Calculated properties

Formula & Case & Method & Remark & Peak total electron-impact ionization cross section [Å²] \\
\hline
gaseous SeCl(OtBu) & name: (tert-butoxo)chloroselenium & binary-encounter-Bethe (BEB) theory on G0W0 levels//ωB97X-D3(BJ) & this method missed its lab check & 20.8 \\
gaseous InCl3(py) & name: trichloro(pyridine)indium & binary-encounter-Bethe (BEB) theory on G0W0 levels//ωB97X-D3(BJ) & this method missed its lab check & 26.8 \\
gaseous Si(NSi2H6) & name: (disilylamido)silicon & binary-encounter-Bethe (BEB) theory on G0W0 levels//ωB97X-D3(BJ) & this method missed its lab check & 14.7 \\
gaseous SiCl2(NH3) & name: amminedichlorosilicon & binary-encounter-Bethe (BEB) theory on Hartree-Fock orbitals with an ωB97M-V threshold & this method missed its lab check & 12.8 \\
gaseous Si(NEt2)2 & name: bis(diethylamido)silicon & binary-encounter-Bethe (BEB) theory on G0W0 levels//ωB97X-D3(BJ) & this method missed its lab check & 32.5 \\
gaseous SnMeI3 & name: triiodo(methyl)tin & binary-encounter-Bethe (BEB) theory on Hartree-Fock orbitals with an ωB97M-V threshold & this method missed its lab check & 21.7 \\
gaseous InBr & name: indium monobromide & binary-encounter-Bethe (BEB) theory on Hartree-Fock orbitals with an ωB97M-V threshold & this method missed its lab check & 8.59 \\
gaseous InHI2 & name: hydridodiiodoindium & binary-encounter-Bethe (BEB) theory on G0W0 levels//ωB97X-D3(BJ) & this method missed its lab check & 15.6 \\